Computed values

1. CuGaTeSe (space group No. 9): r²SCAN+rVV10 formation energy -0.42 eV per atom
2. Nd3Si6N11 (space group No. 14): r2SCAN meta-GGA formation energy -1.46 eV per atom
3. Th2In5Te2 (space group I4/mmm): r²SCAN+rVV10 formation energy -0.68 eV per atom
4. Bi13Te12Se4Cl8 (space group No. 166): rev-vdW-DF2 formation energy -0.51 eV per atom
5. Mn5Pt5Sb4 (space group I-4): r2SCAN meta-GGA formation energy -0.42 eV per atom
6. lead gallium fluoride PbGaF7 (space group No. 74): r2SCAN meta-GGA formation energy -2.40 eV per atom
7. Ti3BeGe4Sb2 (space group No. 129): r2SCAN meta-GGA formation energy -0.40 eV per atom
8. actinium telluride AcTe (space group No. 225): r²SCAN+rVV10 formation energy -1.77 eV per atom
9. La17Cu6CmO36 (space group No. 12): r²SCAN+U formation energy -3.01 eV per atom
10. intermetallic VAl12 (space group No. 176): r2SCAN meta-GGA formation energy -0.02 eV per atom
11. potassium cuprate(III) (space group No. 62): r²SCAN+U formation energy -1.13 eV per atom
12. copper beryllium aluminum oxide CuBe3AlO5 (space group No. 186): DFT (PBEsol) formation energy -2.53 eV per atom
13. K5InMo4O16 (space group C2/c): r2SCAN meta-GGA formation energy -2.23 eV per atom
14. Nb9C6Sb2 (space group No. 8): r2SCAN meta-GGA formation energy -0.51 eV per atom
15. gallium aluminum nitride Ga3AlN4 (space group No. 31): HSE06 hybrid DFT formation energy -0.80 eV per atom
16. yttrium cobalt boride Y2Co14B (space group No. 136): r2SCAN meta-GGA formation energy -0.12 eV per atom
17. barium tungsten sulfide BaWS4 (space group No. 62): r2SCAN meta-GGA formation energy -1.25 eV per atom
18. aluminum tin telluride Al2SnTe4 (space group No. 97): r²SCAN+rVV10 formation energy -0.40 eV per atom
19. Ba3B12Se2 (space group No. 139): r2SCAN meta-GGA formation energy -0.75 eV per atom
20. CsTaF6 (space group R-3): r²SCAN+rVV10 formation energy -3.57 eV per atom
21. scandium tungsten oxide Sc9W4O26 (space group No. 12): r²SCAN+U formation energy -3.16 eV per atom
22. Li3Sb(OH)6Cl2 (space group No. 150): r²SCAN+rVV10 formation energy -1.51 eV per atom
23. aluminum hafnium nitride AlHf4N3 (space group No. 187): r2SCAN meta-GGA formation energy -1.49 eV per atom
24. Sn2Ge3O8 (space group No. 166): HSEsol formation energy -1.60 eV per atom